Rb5LiSOTe (P4mm) by DFT (PBEsol) => E_form -1.06 eV atom⁻¹
hexagonal LaZnAl (P-6m2, no. 187) by DFT (r2SCAN) => E_form -0.44 eV atom⁻¹